Relaxed structures from a DFT study of Si2H6 adsorbed on Ni/Si-terminated NiSi(111) precovered with 1.3 iPr-amd per nm²

They can include metastable forms and reference structures, such as a clean host or a free molecule. Learned potentials proposed many of the starting structures, and made any amorphous part.

A slab (C16H40N4Ni56Si66), relaxed in rev-vdW-DF2 with the first 68 atoms held:
182
Lattice="12.7812 0 0 -2.3901 12.0786 0 0 0 27.5" pbc="T T F"
Si 12.391 1.375 6
Si 5.402 4.395 6
Si 11.195 7.415 6
Si 4.207 10.434 6
Ni 7.761 0.351 6.214
Ni 0.773 3.371 6.214
Ni 6.566 6.391 6.214
Ni -0.422 9.41 6.214
Si 2.795 2.331 6.349
Si 8.588 5.351 6.349
Si 1.6 8.37 6.349
Si 7.393 11.39 6.349
Si 8.068 2.721 6.425
Si 1.08 5.741 6.425
Si 6.873 8.76 6.425
Si -0.115 11.78 6.425
Ni 10.09 1.681 6.56
Ni 3.102 4.701 6.56
Ni 8.895 7.721 6.56
Ni 1.907 10.74 6.56
Si 5.46 0.657 6.774
Si 11.253 3.677 6.774
Si 4.265 6.697 6.774
Si 10.058 9.716 6.774
Ni 4.741 2.824 7.511
Ni 10.534 5.844 7.511
Ni 3.546 8.863 7.511
Ni 9.339 11.883 7.511
Ni 1.213 1.257 7.78
Ni 7.007 4.277 7.78
Ni 0.018 7.296 7.78
Ni 5.811 10.316 7.78
Si 7.483 0.404 8.517
Si 0.494 3.424 8.517
Si 6.288 6.443 8.517
Si -0.701 9.463 8.517
Ni 8.646 2.4 8.731
Ni 1.658 5.42 8.731
Ni 7.451 8.439 8.731
Ni 0.463 11.459 8.731
Si 10.668 1.36 8.866
Si 3.16 1.75 8.942
Si 3.68 4.379 8.866
Si 8.953 4.77 8.942
Si 9.473 7.399 8.866
Si 1.965 7.789 8.942
Si 2.485 10.419 8.866
Si 7.758 10.809 8.942
Ni 5.182 0.71 9.077
Ni 10.975 3.73 9.077
Ni 3.987 6.749 9.077
Ni 9.78 9.769 9.077
Si 6.345 2.706 9.291
Si -0.643 5.725 9.291
Si 5.15 8.745 9.291
Si -1.838 11.765 9.291
Ni -0.167 1.853 10.028
Ni 5.627 4.873 10.028
Ni -1.362 7.892 10.028
Ni 4.432 10.912 10.028
Ni 9.087 0.286 10.296
Ni 2.099 3.305 10.296
Ni 7.892 6.325 10.296
Ni 0.903 9.345 10.296
Si 8.368 2.453 11.033
Si 1.38 5.472 11.033
Si 7.173 8.492 11.033
Si 0.185 11.512 11.033
Ni 8.323 10.491 11.247
Ni 3.706 1.452 11.287
Ni 9.536 4.465 11.259
Ni 2.525 7.494 11.289
Si 5.723 0.373 11.409
Si 11.013 0.789 11.438
Si 11.553 3.397 11.391
Si 4.532 6.417 11.409
Si 10.348 9.425 11.431
Si 2.834 9.871 11.43
Si 4.025 3.824 11.465
Si 9.836 6.829 11.474
Ni 4.844 8.78 11.525
Ni 6.047 2.734 11.608
Ni -0.937 5.763 11.586
Ni -2.135 11.793 11.564
Si 7.258 4.714 11.712
Si 1.412 1.722 11.799
Si 0.234 7.761 11.784
Si 6.023 10.793 11.79
Ni 7.666 0.89 12.526
Ni 0.7 3.921 12.577
Ni 6.436 6.914 12.612
Ni -0.476 9.946 12.621
Ni 1.741 11.398 12.845
Ni 9.954 2.335 12.851
Ni 3.019 5.382 12.901
Ni 8.698 8.332 12.858
Ni 11.469 0.395 13.621
Ni 3.353 9.411 13.595
Si 7.93 10.391 13.618
Si 3.313 1.348 13.673
Ni 4.457 3.408 13.697
Si 9.211 4.355 13.678
Ni 10.233 6.457 13.728
Si 2.155 7.378 13.668
Ni 6.871 4.332 13.834
Si 5.449 8.58 13.781
Si 6.233 2.091 13.942
Si 11.884 2.867 13.949
Si -0.533 5.419 13.945
Si 10.657 8.841 13.941
Si -1.739 11.407 13.902
Ni -0.15 7.683 13.982
Ni 5.575 10.788 13.98
Ni 0.989 1.625 14.058
Si 5.051 5.68 14.089
Si 9.288 0.538 14.198
Si 7.945 6.443 14.218
Si 2.248 3.625 14.281
Si 1.201 9.674 14.302
Si 3.458 11.66 14.328
H 1.977 4.067 15.698
H 3.233 5.634 15.792
N 5.19 6.188 15.907
H -0.832 9.71 15.928
N 7.492 6.767 15.974
H 9.487 7.207 15.975
H 7.169 0.607 16.12
N 1.148 10.186 16.087
H 8.318 9.341 16.22
N 3.111 11.512 16.17
Si 0.398 1.913 16.27
H 3.269 8.006 16.465
C 3.897 5.93 16.62
C 6.297 6.554 16.575
H 0.177 7.632 16.636
C 8.687 7.262 16.74
H 12.36 0.76 16.795
H 10.452 3.599 16.76
C -0.127 9.783 16.776
H 5.481 10.409 16.801
C 2.123 10.836 16.77
C 6.614 0.097 16.929
H 4.377 3.862 17.033
H -0.401 5.043 16.999
C 8.587 8.744 17.106
H 1.63 1.951 17.151
Si 11.88 3.647 17.217
C 3.219 7.179 17.191
H 5.36 1.806 17.399
H 2.16 6.932 17.35
C -0.108 8.384 17.389
H -0.45 11.853 17.402
H 9.569 9.09 17.459
C 5.252 11.206 17.526
C 3.921 4.718 17.553
H 8.974 5.295 17.64
H -1.83 10.782 17.633
H -1.126 8.14 17.727
C -0.734 10.838 17.706
H 6.186 11.76 17.712
H 2.885 4.441 17.799
C 6.17 1.223 17.864
C 9.179 6.35 17.872
H 7.858 8.966 17.899
H 7.024 1.901 18.02
H 10.271 6.45 17.953
C 6.244 6.671 18.076
H 3.618 7.534 18.152
H 0.559 8.292 18.258
C 2.102 10.774 18.277
H 5.233 6.815 18.442
H 6.853 7.501 18.435
H 4.456 4.884 18.497
H 6.639 5.746 18.522
H 4.946 10.747 18.477
H 1.566 9.891 18.626
H 11.847 3.439 18.711
H 3.119 10.727 18.669
H 1.618 11.664 18.703
H -0.468 10.695 18.762
H 5.836 0.877 18.851
H 8.752 6.59 18.854

A slab (C16H40N4Ni56Si66), relaxed in rev-vdW-DF2 with the first 68 atoms held:
182
Lattice="12.7812 0 0 -2.3901 12.0786 0 0 0 27.5" pbc="T T F"
Si 12.391 1.375 6
Si 5.402 4.395 6
Si 11.195 7.415 6
Si 4.207 10.434 6
Ni 7.761 0.351 6.214
Ni 0.773 3.371 6.214
Ni 6.566 6.391 6.214
Ni -0.422 9.41 6.214
Si 2.795 2.331 6.349
Si 8.588 5.351 6.349
Si 1.6 8.37 6.349
Si 7.393 11.39 6.349
Si 8.068 2.721 6.425
Si 1.08 5.741 6.425
Si 6.873 8.76 6.425
Si -0.115 11.78 6.425
Ni 10.09 1.681 6.56
Ni 3.102 4.701 6.56
Ni 8.895 7.721 6.56
Ni 1.907 10.74 6.56
Si 5.46 0.657 6.774
Si 11.253 3.677 6.774
Si 4.265 6.697 6.774
Si 10.058 9.716 6.774
Ni 4.741 2.824 7.511
Ni 10.534 5.844 7.511
Ni 3.546 8.863 7.511
Ni 9.339 11.883 7.511
Ni 1.213 1.257 7.78
Ni 7.007 4.277 7.78
Ni 0.018 7.296 7.78
Ni 5.811 10.316 7.78
Si 7.483 0.404 8.517
Si 0.494 3.424 8.517
Si 6.288 6.443 8.517
Si -0.701 9.463 8.517
Ni 8.646 2.4 8.731
Ni 1.658 5.42 8.731
Ni 7.451 8.439 8.731
Ni 0.463 11.459 8.731
Si 10.668 1.36 8.866
Si 3.16 1.75 8.942
Si 3.68 4.379 8.866
Si 8.953 4.77 8.942
Si 9.473 7.399 8.866
Si 1.965 7.789 8.942
Si 2.485 10.419 8.866
Si 7.758 10.809 8.942
Ni 5.182 0.71 9.077
Ni 10.975 3.73 9.077
Ni 3.987 6.749 9.077
Ni 9.78 9.769 9.077
Si 6.345 2.706 9.291
Si -0.643 5.725 9.291
Si 5.15 8.745 9.291
Si -1.838 11.765 9.291
Ni -0.167 1.853 10.028
Ni 5.627 4.873 10.028
Ni -1.362 7.892 10.028
Ni 4.432 10.912 10.028
Ni 9.087 0.286 10.296
Ni 2.099 3.305 10.296
Ni 7.892 6.325 10.296
Ni 0.903 9.345 10.296
Si 8.368 2.453 11.033
Si 1.38 5.472 11.033
Si 7.173 8.492 11.033
Si 0.185 11.512 11.033
Ni 3.738 1.412 11.194
Ni 9.498 4.448 11.233
Ni 8.315 10.504 11.245
Ni 2.511 7.48 11.269
Si 5.778 0.387 11.398
Si 11.528 3.393 11.388
Si 4.534 6.387 11.4
Si 9.821 6.833 11.45
Si 10.364 9.454 11.391
Si 2.837 9.856 11.439
Si 11.022 0.791 11.451
Ni -0.959 5.756 11.541
Ni 4.831 8.757 11.534
Ni 6.036 2.754 11.598
Si 4.009 3.776 11.563
Ni -2.124 11.808 11.581
Si 1.448 1.725 11.772
Si 7.214 4.755 11.852
Si 0.217 7.761 11.878
Si 6.019 10.768 11.877
Ni 0.712 3.904 12.461
Ni 7.734 0.899 12.591
Ni 6.497 6.941 12.588
Ni -0.489 9.973 12.606
Ni 9.958 2.376 12.838
Ni 8.748 8.414 12.802
Ni 1.773 11.426 12.817
Ni 2.923 5.349 12.89
Si 3.39 1.422 13.537
Si 9.236 4.421 13.611
Si 8.083 10.51 13.613
Ni 11.546 0.515 13.668
Ni 10.357 6.517 13.662
Si 2.246 7.479 13.656
Ni 3.339 9.563 13.666
Si -0.44 5.416 13.841
Si 5.329 8.543 13.821
Si 6.536 2.387 13.879
Ni 4.51 3.518 13.906
Si 4.821 6.024 13.949
Ni 1.084 1.641 13.967
Si 11.953 2.894 13.963
Si 10.68 8.908 13.967
Si -1.719 11.449 13.954
Si 3.72 11.924 13.953
Ni 6.849 4.743 14.165
Si 8.189 6.666 14.205
Ni -0.066 7.775 14.179
Ni 5.767 10.826 14.209
Si 9.364 0.697 14.292
Si 2.126 3.646 14.345
Si 1.135 9.751 14.281
H 4.093 3.342 15.42
H 0.967 12.064 15.584
H 10.162 2.741 15.757
H 6.972 4.934 15.781
Si 5.479 4.187 15.968
N 0.814 10.088 16.034
N 9.273 0.942 16.093
H 11.479 6.316 16.098
H 7.546 8.761 16.065
N -0.16 7.998 16.181
H 5.096 9.053 16.229
N 5.962 10.903 16.232
C 0.945 11.491 16.527
H 11.857 1.088 16.713
C 9.95 2.143 16.66
H 3.117 11.415 16.674
H 5.953 3.05 16.839
H 0.893 5.539 16.757
H 3.43 6.639 16.798
C 0.298 9.069 16.79
C 6.478 11.951 16.842
C -0.807 6.878 16.909
C 5.737 9.61 16.933
H -1.209 11.608 16.885
H 8.108 3.239 16.982
C 7.054 8.837 17.048
H 2.071 1.035 17.169
H 11.934 2.774 17.245
C 2.26 11.819 17.234
H 4.768 0.836 17.28
C 11.324 1.858 17.29
C -0.273 12.02 17.294
Si 4.285 5.589 17.438
H 6.868 7.817 17.422
H 10.221 8.083 17.373
C 9.05 3.041 17.509
C 0.197 5.906 17.528
H 9.561 4.005 17.664
H 7.757 9.328 17.74
C 10.82 7.283 17.837
H -0.34 5.036 17.939
H 10.158 6.412 17.968
H 11.277 1.545 18.343
H 3.401 4.72 18.284
H 0.793 6.346 18.341
H 4.452 8.623 18.342
C 0.322 9.212 18.293
C 4.953 9.598 18.259
H 4.177 10.37 18.283
H 2.296 11.44 18.266
C 6.629 12.005 18.343
H 5.236 6.276 18.371
H -0.226 11.806 18.371
H 8.811 2.628 18.499
H 1.137 9.871 18.602
H 9.582 0.795 18.67
H -0.621 9.629 18.671
H 7.144 11.11 18.711
H 11.135 7.61 18.836
H 0.473 8.239 18.767
H 5.64 12.044 18.817
H 5.591 9.71 19.146

A slab (C16H40N4Ni56Si66), relaxed in rev-vdW-DF2 with the first 68 atoms held:
182
Lattice="12.7812 0 0 -2.3901 12.0786 0 0 0 27.5" pbc="T T F"
Si 12.391 1.375 6
Si 5.402 4.395 6
Si 11.195 7.415 6
Si 4.207 10.434 6
Ni 7.761 0.351 6.214
Ni 0.773 3.371 6.214
Ni 6.566 6.391 6.214
Ni -0.422 9.41 6.214
Si 2.795 2.331 6.349
Si 8.588 5.351 6.349
Si 1.6 8.37 6.349
Si 7.393 11.39 6.349
Si 8.068 2.721 6.425
Si 1.08 5.741 6.425
Si 6.873 8.76 6.425
Si -0.115 11.78 6.425
Ni 10.09 1.681 6.56
Ni 3.102 4.701 6.56
Ni 8.895 7.721 6.56
Ni 1.907 10.74 6.56
Si 5.46 0.657 6.774
Si 11.253 3.677 6.774
Si 4.265 6.697 6.774
Si 10.058 9.716 6.774
Ni 4.741 2.824 7.511
Ni 10.534 5.844 7.511
Ni 3.546 8.863 7.511
Ni 9.339 11.883 7.511
Ni 1.213 1.257 7.78
Ni 7.007 4.277 7.78
Ni 0.018 7.296 7.78
Ni 5.811 10.316 7.78
Si 7.483 0.404 8.517
Si 0.494 3.424 8.517
Si 6.288 6.443 8.517
Si -0.701 9.463 8.517
Ni 8.646 2.4 8.731
Ni 1.658 5.42 8.731
Ni 7.451 8.439 8.731
Ni 0.463 11.459 8.731
Si 10.668 1.36 8.866
Si 3.16 1.75 8.942
Si 3.68 4.379 8.866
Si 8.953 4.77 8.942
Si 9.473 7.399 8.866
Si 1.965 7.789 8.942
Si 2.485 10.419 8.866
Si 7.758 10.809 8.942
Ni 5.182 0.71 9.077
Ni 10.975 3.73 9.077
Ni 3.987 6.749 9.077
Ni 9.78 9.769 9.077
Si 6.345 2.706 9.291
Si -0.643 5.725 9.291
Si 5.15 8.745 9.291
Si -1.838 11.765 9.291
Ni -0.167 1.853 10.028
Ni 5.627 4.873 10.028
Ni -1.362 7.892 10.028
Ni 4.432 10.912 10.028
Ni 9.087 0.286 10.296
Ni 2.099 3.305 10.296
Ni 7.892 6.325 10.296
Ni 0.903 9.345 10.296
Si 8.368 2.453 11.033
Si 1.38 5.472 11.033
Si 7.173 8.492 11.033
Si 0.185 11.512 11.033
Ni 3.739 1.412 11.194
Ni 9.499 4.448 11.234
Ni 8.315 10.504 11.244
Ni 2.511 7.48 11.269
Si 5.779 0.387 11.4
Si 11.528 3.392 11.387
Si 4.535 6.388 11.399
Si 9.822 6.833 11.447
Si 10.364 9.454 11.391
Si 2.837 9.857 11.44
Si 11.023 0.79 11.451
Ni -0.959 5.756 11.541
Ni 4.83 8.759 11.534
Ni 6.036 2.755 11.599
Si 4.009 3.777 11.561
Ni -2.123 11.807 11.581
Si 1.449 1.724 11.772
Si 7.213 4.755 11.854
Si 0.217 7.761 11.877
Si 6.019 10.769 11.879
Ni 0.712 3.903 12.46
Ni 7.734 0.9 12.593
Ni 6.497 6.941 12.588
Ni -0.489 9.973 12.606
Ni 9.958 2.374 12.837
Ni 8.749 8.413 12.801
Ni 1.774 11.427 12.819
Ni 2.923 5.35 12.888
Si 3.391 1.423 13.539
Si 9.238 4.418 13.61
Si 8.086 10.51 13.61
Ni 11.551 0.516 13.668
Ni 10.36 6.515 13.659
Si 2.245 7.478 13.656
Ni 3.337 9.563 13.668
Si -0.436 5.415 13.842
Si 5.327 8.545 13.82
Si 6.527 2.383 13.884
Ni 4.509 3.522 13.903
Si 4.822 6.025 13.948
Ni 1.086 1.643 13.967
Si 11.95 2.892 13.96
Si 10.679 8.909 13.965
Si -1.714 11.451 13.957
Si 3.723 11.922 13.958
Ni 6.851 4.739 14.172
Si 8.19 6.657 14.193
Ni -0.068 7.774 14.177
Ni 5.771 10.824 14.213
Si 9.369 0.696 14.291
Si 2.123 3.651 14.349
Si 1.133 9.748 14.281
H 4.054 3.375 15.408
H 1.047 12.056 15.594
H 9.955 2.823 15.781
H 6.969 4.909 15.796
Si 5.456 4.206 15.967
H 7.478 8.655 15.995
N 0.804 10.086 16.034
N 9.31 0.921 16.093
H 11.485 6.303 16.091
N -0.174 7.999 16.178
N 6.008 10.881 16.234
H 5.056 9.076 16.259
C 0.993 11.479 16.534
H 11.861 1.245 16.743
C 9.875 2.174 16.669
H 3.155 11.292 16.681
H 5.888 3.058 16.846
H 0.886 5.549 16.791
H 3.419 6.679 16.78
C 0.275 9.074 16.787
C 6.573 11.907 16.837
C -0.823 6.88 16.904
C 5.754 9.596 16.938
H -1.155 11.699 16.881
H 11.85 2.987 17.04
C 7.029 8.749 16.997
H 2.195 1.078 17.18
C 11.303 2.053 17.238
H 7.915 2.957 17.184
C 2.321 11.732 17.247
H 4.884 0.74 17.311
H 10.178 8.061 17.318
C -0.202 12.061 17.298
Si 4.255 5.617 17.425
H 6.8 7.739 17.371
C 8.921 2.9 17.618
C 0.183 5.927 17.551
H 7.788 9.193 17.662
H 9.284 3.93 17.77
C 10.781 7.278 17.805
H 10.131 6.398 17.935
H -0.349 5.063 17.979
H 11.324 1.891 18.327
H 3.352 4.749 18.252
C 0.262 9.229 18.289
C 5.026 9.64 18.297
H 2.338 11.332 18.272
C 6.88 11.907 18.315
H 5.195 6.291 18.378
H 0.774 6.389 18.355
H 4.383 8.751 18.373
H 4.384 10.522 18.388
H -0.172 11.84 18.374
H 10.036 0.56 18.565
H 8.851 2.425 18.606
H -0.685 9.668 18.634
H 1.079 9.878 18.616
H 7.239 10.925 18.632
H 11.07 7.624 18.805
H 0.381 8.259 18.777
H 8.369 0.061 18.9
H 5.711 9.618 19.156

A slab (C16H40N4Ni56Si66), relaxed in rev-vdW-DF2 with the first 68 atoms held:
182
Lattice="12.7812 0 0 -2.3901 12.0786 0 0 0 27.5" pbc="T T F"
Si 12.391 1.375 6
Si 5.402 4.395 6
Si 11.195 7.415 6
Si 4.207 10.434 6
Ni 7.761 0.351 6.214
Ni 0.773 3.371 6.214
Ni 6.566 6.391 6.214
Ni -0.422 9.41 6.214
Si 2.795 2.331 6.349
Si 8.588 5.351 6.349
Si 1.6 8.37 6.349
Si 7.393 11.39 6.349
Si 8.068 2.721 6.425
Si 1.08 5.741 6.425
Si 6.873 8.76 6.425
Si -0.115 11.78 6.425
Ni 10.09 1.681 6.56
Ni 3.102 4.701 6.56
Ni 8.895 7.721 6.56
Ni 1.907 10.74 6.56
Si 5.46 0.657 6.774
Si 11.253 3.677 6.774
Si 4.265 6.697 6.774
Si 10.058 9.716 6.774
Ni 4.741 2.824 7.511
Ni 10.534 5.844 7.511
Ni 3.546 8.863 7.511
Ni 9.339 11.883 7.511
Ni 1.213 1.257 7.78
Ni 7.007 4.277 7.78
Ni 0.018 7.296 7.78
Ni 5.811 10.316 7.78
Si 7.483 0.404 8.517
Si 0.494 3.424 8.517
Si 6.288 6.443 8.517
Si -0.701 9.463 8.517
Ni 8.646 2.4 8.731
Ni 1.658 5.42 8.731
Ni 7.451 8.439 8.731
Ni 0.463 11.459 8.731
Si 10.668 1.36 8.866
Si 3.16 1.75 8.942
Si 3.68 4.379 8.866
Si 8.953 4.77 8.942
Si 9.473 7.399 8.866
Si 1.965 7.789 8.942
Si 2.485 10.419 8.866
Si 7.758 10.809 8.942
Ni 5.182 0.71 9.077
Ni 10.975 3.73 9.077
Ni 3.987 6.749 9.077
Ni 9.78 9.769 9.077
Si 6.345 2.706 9.291
Si -0.643 5.725 9.291
Si 5.15 8.745 9.291
Si -1.838 11.765 9.291
Ni -0.167 1.853 10.028
Ni 5.627 4.873 10.028
Ni -1.362 7.892 10.028
Ni 4.432 10.912 10.028
Ni 9.087 0.286 10.296
Ni 2.099 3.305 10.296
Ni 7.892 6.325 10.296
Ni 0.903 9.345 10.296
Si 8.368 2.453 11.033
Si 1.38 5.472 11.033
Si 7.173 8.492 11.033
Si 0.185 11.512 11.033
Ni 3.735 1.412 11.193
Ni 9.499 4.446 11.228
Ni 8.319 10.503 11.242
Ni 2.511 7.479 11.27
Si 5.774 0.385 11.396
Si 11.53 3.395 11.389
Si 4.536 6.387 11.404
Si 10.367 9.454 11.393
Si 2.837 9.855 11.44
Si 11.02 0.795 11.454
Ni -0.961 5.758 11.54
Si 9.816 6.83 11.461
Ni 4.831 8.754 11.533
Ni 6.034 2.754 11.594
Si 4.008 3.777 11.56
Ni -2.126 11.81 11.581
Si 1.443 1.729 11.775
Si 7.216 4.754 11.85
Si 0.216 7.764 11.882
Si 6.023 10.763 11.862
Ni 0.71 3.912 12.471
Ni 7.737 0.893 12.577
Ni 6.505 6.933 12.585
Ni -0.489 9.978 12.614
Ni 9.957 2.39 12.839
Ni 8.745 8.415 12.806
Ni 1.774 11.426 12.819
Ni 2.929 5.35 12.895
Si 3.383 1.414 13.537
Si 9.234 4.45 13.604
Si 8.092 10.515 13.613
Ni 11.539 0.525 13.674
Ni 10.345 6.534 13.676
Si 2.244 7.478 13.655
Ni 3.345 9.558 13.666
Si -0.456 5.431 13.84
Si 5.327 8.524 13.822
Si 6.553 2.381 13.864
Ni 4.519 3.504 13.896
Si 3.725 11.923 13.948
Ni 1.077 1.651 13.971
Si 11.944 2.906 13.973
Si 4.836 6.011 13.955
Si 10.677 8.913 13.972
Si -1.727 11.457 13.952
Ni 6.86 4.737 14.158
Ni -0.064 7.784 14.186
Ni 5.775 10.819 14.175
Si 9.353 0.705 14.283
Si 2.141 3.642 14.34
Si 8.172 6.713 14.283
Si 1.143 9.76 14.288
H 4.114 3.307 15.408
H 0.862 12.074 15.598
H 10.151 2.728 15.786
H 7.004 4.881 15.776
Si 5.52 4.123 15.958
N 0.848 10.088 16.048
N 9.173 0.965 16.073
H 11.493 6.328 16.12
H 5.765 8.844 16.088
N -0.122 7.993 16.193
N 5.987 10.874 16.18
C 0.889 11.5 16.541
H 11.788 1.024 16.631
H 3.063 11.682 16.648
C 9.906 2.119 16.673
H 0.941 5.523 16.674
H 6.002 2.961 16.79
H 3.383 6.453 16.812
C 0.356 9.055 16.803
C 6.338 11.978 16.806
C -0.75 6.863 16.922
H 3.66 9.485 16.934
C 5.821 9.59 16.905
H -1.267 11.458 16.909
H 7.962 9.298 17.033
H 1.905 0.943 17.201
H 8.081 3.204 17.162
C 2.175 11.938 17.244
C 11.25 1.718 17.293
C -0.361 11.933 17.316
H 4.543 0.957 17.353
H 11.879 2.615 17.408
Si 4.333 5.494 17.453
C 0.266 5.864 17.475
H 10.321 8.079 17.509
C 9.088 3.054 17.569
H 9.59 4.034 17.594
C 7.079 9.181 17.682
C 4.495 9.428 17.65
H -0.264 4.981 17.868
C 10.928 7.254 17.915
H 10.26 6.389 18.047
H 7.002 8.118 17.958
H 4.467 8.438 18.125
H 2.29 11.507 18.25
C 8.563 0.085 18.294
H 11.15 1.256 18.287
H 0.884 6.273 18.288
H 5.287 6.275 18.307
C 0.445 9.169 18.306
H 3.551 4.606 18.376
H 4.327 10.182 18.43
H -0.293 11.715 18.392
H 7.74 0.799 18.454
H 9.003 2.702 18.607
H 7.251 9.754 18.604
H 1.246 9.857 18.589
H 0.664 8.192 18.748
H -0.494 9.534 18.741
H 9.459 0.499 18.767
H 5.915 11.235 18.799
H -1.485 7.539 18.909

A slab (C16H40N4Ni56Si66), relaxed in rev-vdW-DF2 with the first 68 atoms held:
182
Lattice="12.7812 0 0 -2.3901 12.0786 0 0 0 27.5" pbc="T T F"
Si 12.391 1.375 6
Si 5.402 4.395 6
Si 11.195 7.415 6
Si 4.207 10.434 6
Ni 7.761 0.351 6.214
Ni 0.773 3.371 6.214
Ni 6.566 6.391 6.214
Ni -0.422 9.41 6.214
Si 2.795 2.331 6.349
Si 8.588 5.351 6.349
Si 1.6 8.37 6.349
Si 7.393 11.39 6.349
Si 8.068 2.721 6.425
Si 1.08 5.741 6.425
Si 6.873 8.76 6.425
Si -0.115 11.78 6.425
Ni 10.09 1.681 6.56
Ni 3.102 4.701 6.56
Ni 8.895 7.721 6.56
Ni 1.907 10.74 6.56
Si 5.46 0.657 6.774
Si 11.253 3.677 6.774
Si 4.265 6.697 6.774
Si 10.058 9.716 6.774
Ni 4.741 2.824 7.511
Ni 10.534 5.844 7.511
Ni 3.546 8.863 7.511
Ni 9.339 11.883 7.511
Ni 1.213 1.257 7.78
Ni 7.007 4.277 7.78
Ni 0.018 7.296 7.78
Ni 5.811 10.316 7.78
Si 7.483 0.404 8.517
Si 0.494 3.424 8.517
Si 6.288 6.443 8.517
Si -0.701 9.463 8.517
Ni 8.646 2.4 8.731
Ni 1.658 5.42 8.731
Ni 7.451 8.439 8.731
Ni 0.463 11.459 8.731
Si 10.668 1.36 8.866
Si 3.16 1.75 8.942
Si 3.68 4.379 8.866
Si 8.953 4.77 8.942
Si 9.473 7.399 8.866
Si 1.965 7.789 8.942
Si 2.485 10.419 8.866
Si 7.758 10.809 8.942
Ni 5.182 0.71 9.077
Ni 10.975 3.73 9.077
Ni 3.987 6.749 9.077
Ni 9.78 9.769 9.077
Si 6.345 2.706 9.291
Si -0.643 5.725 9.291
Si 5.15 8.745 9.291
Si -1.838 11.765 9.291
Ni -0.167 1.853 10.028
Ni 5.627 4.873 10.028
Ni -1.362 7.892 10.028
Ni 4.432 10.912 10.028
Ni 9.087 0.286 10.296
Ni 2.099 3.305 10.296
Ni 7.892 6.325 10.296
Ni 0.903 9.345 10.296
Si 8.368 2.453 11.033
Si 1.38 5.472 11.033
Si 7.173 8.492 11.033
Si 0.185 11.512 11.033
Ni 3.735 1.42 11.213
Ni 9.518 4.439 11.215
Ni 8.321 10.497 11.237
Ni 2.506 7.482 11.265
Si 5.777 0.391 11.4
Si 11.544 3.385 11.405
Si 4.527 6.393 11.418
Si 10.354 9.44 11.409
Si 2.832 9.86 11.438
Si 11.023 0.787 11.47
Si 4.019 3.795 11.501
Ni -0.962 5.751 11.53
Si 9.81 6.824 11.472
Ni 4.828 8.763 11.528
Ni 6.054 2.751 11.573
Ni -2.125 11.806 11.591
Si 1.443 1.732 11.796
Si 7.233 4.745 11.794
Si 0.21 7.762 11.878
Si 6.02 10.771 11.855
Ni 0.711 3.921 12.53
Ni 6.493 6.921 12.517
Ni 7.708 0.915 12.603
Ni -0.499 9.978 12.62
Ni 9.949 2.375 12.845
Ni 8.726 8.385 12.849
Ni 1.776 11.429 12.827
Ni 2.938 5.376 12.877
Si 3.42 1.421 13.581
Si 9.21 4.436 13.597
Si 8.086 10.503 13.598
Ni 11.517 0.515 13.709
Ni 4.515 3.509 13.72
Ni 10.312 6.528 13.687
Si 2.241 7.464 13.653
Ni 3.337 9.544 13.657
Si -0.495 5.44 13.827
Si 5.242 8.392 13.817
Si 6.45 2.39 13.937
Si 3.744 11.897 13.948
Ni 1.065 1.654 13.994
Si 11.911 2.886 13.996
Ni 6.852 4.667 13.991
Si 4.907 5.878 14.031
Si 10.665 8.905 13.974
Si -1.732 11.46 13.974
Ni 5.765 10.738 14.142
Ni -0.075 7.785 14.179
Si 9.308 0.666 14.268
Si 2.288 3.575 14.296
Si 8.083 6.584 14.279
Si 1.146 9.74 14.277
H 9.333 2.861 15.74
H 1.266 12.011 15.658
H 6.345 8.684 15.857
N 0.916 10.046 16.05
N 9.048 0.873 16.057
H 11.508 6.313 16.11
N 6.176 10.7 16.123
N -0.117 7.986 16.182
H 1.005 5.555 16.539
C 9.22 2.232 16.64
C 1.193 11.412 16.583
C 6.301 9.354 16.739
H 3.36 11.162 16.673
H 7.067 2.528 16.767
C 0.391 9.03 16.8
C 6.481 11.804 16.775
H 11.367 1.97 16.939
H 4.605 3.171 16.866
H 3.629 5.413 16.935
C -0.71 6.834 16.904
H 4.167 8.984 16.862
H 8.465 9.509 16.894
H -0.936 11.743 16.936
H 2.496 1.043 17.308
C 7.97 2.764 17.348
C 2.547 11.584 17.282
H 5.133 0.584 17.403
C 10.507 2.431 17.45
H 8.036 3.862 17.415
C 0.355 5.847 17.379
C 0.034 12.026 17.374
H 10.706 3.511 17.529
H 7.775 7.986 17.497
C 5.056 8.909 17.507
C 7.624 9.076 17.462
H 10.387 8.014 17.625
Si 4.183 4.293 17.754
H -0.126 4.935 17.767
H 5.172 7.854 17.801
C 11.005 7.166 17.957
H 10.339 6.295 18.059
H 0.994 6.257 18.176
C 0.453 9.134 18.304
H 2.588 11.126 18.282
C 6.674 11.84 18.269
H 7.842 2.378 18.37
H 4.874 9.5 18.418
H 0.043 11.753 18.439
H 10.444 2.032 18.471
H 5.382 4.798 18.499
H 7.663 9.45 18.494
H 7.746 11.812 18.517
H 1.259 9.802 18.616
H 8.65 0.681 18.69
H 1.385 2.979 18.663
H 0.637 8.152 18.748
H -0.49 9.52 18.714
H 6.182 10.993 18.752
H -1.375 7.39 18.954
Si 2.612 3.521 19.32
H 3.215 2.427 20.145
H 2.198 4.618 20.25
